Calculated properties

CuTe2I (P21/c), (100) surface, ending in I over Cu, from the bulk band edges by r2SCAN+rVV10 → ionisation energy 5.82 eV
K3MnCrO8 (R3m), interstitial H by r2SCAN with HSE06 band edges (remark: further charges may be stable; Its formation energy is below zero at every Fermi level, so either the crystal takes up this defect in bulk, or a competing phase that would limit it isn't listed) → N_unpaired (q = +1) 0.00, N_unpaired (q = 0) 1